First-principles data

orthorhombic Li$_{8}$O$_{2}$Br$_{3}$Cl (Amm2, No. 38) by DFT (r2SCAN) → harmonic average of the effective mass of holes over crystal directions 1.816 m0, energy relative to the composition-weighted average of Li$_{4}$OBr$_{2}$ and Li$_{4}$OCl$_{2}$ in their I4/mmm forms 3.111 meV per atom
monoclinic FeAl$_{5}$ (P2$_{1}$/m, No. 11), neutral aluminum monovacancy (site 4 of 4), supercell of 36 atoms by DFT (PBEsol) → N(E) within ~0.4 eV of E$_{F}$ 0.427 states/eV per atom